Formula	Case	Method	Remark	Result
amorphous In-Ga-Zn oxide (In:Ga:Zn = 2:3:1)	In atom (bonded to 6 O; 2.98 Å from the defect) at interstitial H (charge +1; as a hydroxyl; nearest metals Ga at 2.3 Å, Ga at 2.6 Å, In at 2.6 Å, In at 3.0 Å and Ga at 3.0 Å)	r2SCAN meta-GGA	such values missed their lab check, which had only other elements; a learned potential made the glass	quadrupole coupling C_Q of ¹¹⁵In -309 MHz; field-gradient asymmetry η 0.77
a-InGaZnO (In:Ga:Zn = 10:1:1)	In atom (bonded to 5 O; 2.84 Å from the defect) at interstitial H (charge +1; as a hydroxyl; nearest metals In at 2.5 Å, In at 2.6 Å, In at 2.6 Å, In at 2.8 Å and In at 3.1 Å)	r2SCAN meta-GGA	such values missed their lab check, which had only other elements; a learned potential made the glass; includes a lasting rearrangement of the glass	quadrupole coupling C_Q of ¹¹⁵In 108 MHz; field-gradient asymmetry η 0.60
a-InGaZnO (In:Ga:Zn = 3:2:1)	In atom (neighbours O at 2.10, 2.10, 2.15, 2.17 and 2.43 Å; H at 1.87 Å; nearest metal In at 3.12 Å; 1.87 Å from the defect) at an O vacancy holding one H (charge -1; as H on metal; the missing O was bonded to 3 In; nearest metals In at 1.9 Å, In at 2.0 Å, In at 2.4 Å, In at 3.0 Å and Ga at 3.5 Å)	LAK on r2SCAN geometries	such values missed their lab check, which had only other elements; a learned potential made the glass; metals trap two of the electrons, and in HSE06 such forms are almost never as stable as charge +1	quadrupole coupling C_Q of ¹¹⁵In -147 MHz; field-gradient asymmetry η 0.75
a-InGaZnO (In:Ga:Zn = 5:1:3)	In atom (bonded to 6 O at 2.09 to 2.42 Å), pristine structure from quench run 5	HSE06 on r2SCAN geometries	such values missed their lab check, which had only other elements; a learned potential made the glass	quadrupole coupling C_Q of ¹¹⁵In -242 MHz
a-InGaZnO (In:Ga:Zn = 5:1:6)	In atom (bonded to 6 O; 3.93 Å from the defect) at an O vacancy holding one H (charge -1; as H on metal; the missing O was bonded to 2 In and 2 Zn; nearest metals Zn at 2.0 Å, In at 2.0 Å, Zn at 2.2 Å, In at 2.4 Å and Zn at 3.1 Å)	HSE06 on r2SCAN geometries	such values missed their lab check, which had only other elements; a learned potential made the glass; it may ionize in a larger cell; metals trap two of the electrons, and in HSE06 such forms are almost never as stable as charge +1	quadrupole coupling C_Q of ¹¹⁵In 261 MHz
a-InGaZnO (In:Ga:Zn = 1:2:1)	In atom (bonded to 6 O; 3.96 Å from the defect) at an O vacancy with one H 3.9 Å away (charge -1; as H on metal; the missing O was bonded to 1 In and 2 Ga; the metals nearest to the vacant site are In at 1.4 Å, Ga at 1.7 Å, Zn at 2.2 Å, Ga at 2.8 Å and Zn at 3.6 Å)	LAK on r2SCAN geometries	such values missed their lab check, which had only other elements; a learned potential made the glass; metals trap two of the electrons, and in HSE06 such forms are almost never as stable as charge +1	quadrupole coupling C_Q of ¹¹⁵In -147 MHz
indium gallium oxide (amorphous, 1 In per 2 Ga)	In atom (bonded to 6 O; 2.68 Å from the defect) at interstitial H (charge -1; as H on metal; nearest metals Ga at 1.5 Å, In at 2.7 Å, Ga at 2.8 Å, Ga at 3.5 Å and Ga at 3.6 Å)	r2SCAN meta-GGA	such values missed their lab check, which had only other elements; a learned potential made the glass; usually not the lowest form at this charge; includes a lasting rearrangement of the glass	quadrupole coupling C_Q of ¹¹⁵In -176 MHz; field-gradient asymmetry η 0.81
a-InGaZnO (In:Ga:Zn = 1:1:2)	In atom (bonded to 5 O at 2.06 to 2.34 Å), pristine structure from quench run 7	HSE06 on r2SCAN geometries	such values missed their lab check, which had only other elements; a learned potential made the glass; the sign means little, as η is near 1	quadrupole coupling C_Q of ¹¹⁵In -210 MHz
amorphous In-Zn oxide (In:Zn = 5:1)	In atom (bonded to 6 O at 2.07 to 2.63 Å), defect-free, quenched sample 4	HSE06 on r2SCAN geometries	such values missed their lab check, which had only other elements; a learned potential made the glass	quadrupole coupling C_Q of ¹¹⁵In -339 MHz
amorphous In-Ga-Zn oxide (In:Ga:Zn = 2:1:2)	In atom (bonded to 5 O; to 4 O without the defect; 3.13 Å from the defect) at an O vacancy (charge +2; the missing O was bonded to 1 In, 1 Ga and 2 Zn; nearest metals Ga at 2.1 Å, Zn at 2.4 Å, In at 2.6 Å, Zn at 2.8 Å and In at 3.1 Å)	LAK on r2SCAN geometries	such values missed their lab check, which had only other elements; a learned potential made the glass; includes a lasting rearrangement of the glass	quadrupole coupling C_Q of ¹¹⁵In 189 MHz
a-InGaZnO (In:Ga:Zn = 3:1:1)	In atom (with a share of the trapped electrons; neighbours O at 2.15, 2.18, 2.24 and 2.26 Å; nearest metal Zn at 2.68 Å; 3.42 Å from the defect) at interstitial H (charge -1; as a hydroxyl; nearest metals In at 2.3 Å, Zn at 2.3 Å, Zn at 2.6 Å, In at 2.7 Å and In at 2.8 Å)	r2SCAN meta-GGA	such values missed their lab check, which had only other elements; a learned potential made the glass; it may ionize in a larger cell; metals trap two of the electrons, and in HSE06 such forms are almost never as stable as charge +1	quadrupole coupling C_Q of ¹¹⁵In 157 MHz; field-gradient asymmetry η 0.50
a-InGaZnO (In:Ga:Zn = 2:1:3)	In atom (bonded to 5 O at 2.06 to 2.28 Å), pristine structure from quench run 5	HSE06 on r2SCAN geometries	such values missed their lab check, which had only other elements; a learned potential made the glass	quadrupole coupling C_Q of ¹¹⁵In -201 MHz
amorphous In-Zn oxide (In:Zn = 2:1)	In atom (bonded to 6 O at 2.10 to 2.28 Å), defect-free, quenched sample 5	HSE06 on r2SCAN geometries	such values missed their lab check, which had only other elements; a learned potential made the glass	quadrupole coupling C_Q of ¹¹⁵In 163 MHz
indium gallium oxide (amorphous, 3 In per 1 Ga)	In atom (bonded to 6 O at 2.14 to 2.27 Å), pristine structure from quench run 5	HSE06 on r2SCAN geometries	such values missed their lab check, which had only other elements; a learned potential made the glass	quadrupole coupling C_Q of ¹¹⁵In 135 MHz
indium zinc oxide (amorphous, 1 In per 1 Zn)	In atom (bonded to 6 O at 2.07 to 2.33 Å), pristine structure from quench run 5	HSE06 on r2SCAN geometries	such values missed their lab check, which had only other elements; a learned potential made the glass	quadrupole coupling C_Q of ¹¹⁵In -228 MHz
In2O3 (amorphous)	In atom (bonded to 6 O; 3.18 Å from the defect) at interstitial H (charge -1; as a hydroxyl; nearest metals In at 2.7 Å, In at 2.8 Å, In at 2.9 Å, In at 3.2 Å and In at 3.7 Å)	r2SCAN meta-GGA	such values missed their lab check, which had only other elements; a learned potential made the glass; metals trap two of the electrons, and in HSE06 such forms are almost never as stable as charge +1	quadrupole coupling C_Q of ¹¹⁵In 173 MHz; field-gradient asymmetry η 0.77
indium gallium oxide (amorphous, 1 In per 1 Ga)	In atom (bonded to 4 O and 1 H; to 5 O without the defect; 2.12 Å from the defect) at an O vacancy holding one H (charge +1; as H on metal; the missing O was bonded to 1 In and 2 Ga; nearest metals Ga at 1.9 Å, In at 2.2 Å, Ga at 2.4 Å, Ga at 2.9 Å and Ga at 3.5 Å)	HSE06 on r2SCAN geometries	such values missed their lab check, which had only other elements; a learned potential made the glass	quadrupole coupling C_Q of ¹¹⁵In 151 MHz
a-InGaZnO (In:Ga:Zn = 1:3:6)	In atom (bonded to 5 O; to 6 O without the defect; 2.59 Å from the defect) at an O vacancy holding two H (charge +2; as one H on metal and a hydroxyl; the missing O was bonded to 3 In and 1 Zn; nearest metals In at 2.2 Å, In at 2.4 Å, Zn at 2.5 Å, In at 3.1 Å and In at 3.2 Å)	HSE06 on r2SCAN geometries	such values missed their lab check, which had only other elements; a learned potential made the glass	quadrupole coupling C_Q of ¹¹⁵In 271 MHz
a-InGaZnO (In:Ga:Zn = 4:1:1)	In atom (with a share of the trapped electrons; neighbours O at 2.11, 2.18 and 2.20 Å; nearest metal In at 2.77 Å; 2.84 Å from the defect) at interstitial H (charge -1; as a hydroxyl; nearest metals Ga at 2.5 Å, Ga at 2.5 Å, In at 2.6 Å, In at 2.7 Å and In at 2.8 Å)	r2SCAN meta-GGA	such values missed their lab check, which had only other elements; a learned potential made the glass; the structure isn't a minimum in HSE06; metals trap two of the electrons, and in HSE06 such forms are almost never as stable as charge +1	quadrupole coupling C_Q of ¹¹⁵In 291 MHz; field-gradient asymmetry η 0.37
amorphous In-Ga oxide (In:Ga = 2:1)	In atom (bonded to 6 O; 2.82 Å from the defect) at interstitial H (charge -1; as a hydroxyl; nearest metals In at 2.8 Å, In at 2.8 Å, In at 3.0 Å, In at 3.0 Å and In at 3.2 Å)	r2SCAN meta-GGA	such values missed their lab check, which had only other elements; a learned potential made the glass; metals trap two of the electrons, and in HSE06 such forms are almost never as stable as charge +1; includes a lasting rearrangement of the glass	quadrupole coupling C_Q of ¹¹⁵In 167 MHz; field-gradient asymmetry η 0.13
non-crystalline InGaZnO4 formed by cooling at 270 kelvin per picosecond	In atom (with a share of the trapped electrons; neighbours O at 2.15, 2.22 and 2.33 Å; nearest metal Zn at 3.01 Å; 2.03 Å from the defect) at an O vacancy with one H 4.0 Å away (charge -1; as H on metal; the missing O was bonded to 2 In and 1 Ga; the metals nearest to the vacant site are Zn at 1.7 Å, In at 2.0 Å, In at 2.5 Å, Zn at 3.0 Å and Ga at 3.5 Å)	r2SCAN meta-GGA	such values missed their lab check, which had only other elements; a learned potential made the glass; it may ionize in a larger cell; metals trap two of the electrons, and in HSE06 such forms are almost never as stable as charge +1	quadrupole coupling C_Q of ¹¹⁵In 234 MHz; field-gradient asymmetry η 0.67
indium zinc oxide (amorphous, 1 In per 5 Zn)	In atom (bonded to 5 O at 2.07 to 2.32 Å), pristine structure from quench run 4	r2SCAN meta-GGA	such values missed their lab check, which had only other elements; a learned potential made the glass	quadrupole coupling C_Q of ¹¹⁵In -276 MHz; field-gradient asymmetry η 0.34
indium zinc oxide (amorphous, 1 In per 3 Zn)	In atom (bonded to 6 O; 3.38 Å from the defect) at interstitial H (charge -1; as a hydroxyl; nearest metals In at 2.4 Å, In at 2.5 Å, Zn at 2.6 Å, Zn at 2.8 Å and In at 3.0 Å)	r2SCAN meta-GGA	such values missed their lab check, which had only other elements; a learned potential made the glass; it may ionize in a larger cell; metals trap two of the electrons, and in HSE06 such forms are almost never as stable as charge +1	quadrupole coupling C_Q of ¹¹⁵In -233 MHz; field-gradient asymmetry η 0.40
a-InGaZnO (In:Ga:Zn = 3:1:2)	In atom (bonded to 6 O; 3.83 Å from the defect) at an O vacancy holding one H (charge -1; as H on metal; the missing O was bonded to 1 In and 2 Zn; nearest metals Zn at 1.8 Å, In at 1.9 Å, Zn at 1.9 Å, In at 3.1 Å and Ga at 3.5 Å)	HSE06 on r2SCAN geometries	such values missed their lab check, which had only other elements; a learned potential made the glass; it may ionize in a larger cell; metals trap two of the electrons, and in HSE06 such forms are almost never as stable as charge +1	quadrupole coupling C_Q of ¹¹⁵In -210 MHz